{"formula": "MnPd₅Bi", "sg": "P4/mmm, no. 123", "case": "neutral Mn_Pd defect (10-fold site), 28-atom supercell, elemental reference states", "xc": "DFT-r2SCAN", "remark": "doubtful: it includes the strain energy of another functional's geometry", "E_form [eV]": 0.10}
{"formula": "CaMg8Al4", "sg": "C2/m", "case": "neutral Ca interstitial, 26-atom cell, from the pure elements", "xc": "SevenNet-l3i5 (machine-learned potential)", "E_form [eV]": 1.16}